Boltzmann equation in r²SCAN gives Cs3CuTiS4 (space group C2) (temperature: 300) an average κL at 300 K (BTE, r2SCAN) of 0.44 W/mK.
isotropic Eliashberg theory in PBEsol predicts that cubic Ca₃Rh₄Sn₄ (space group I4̄3m) has a superconducting transition temperature from isotropic Eliashberg theory of 0.0 K.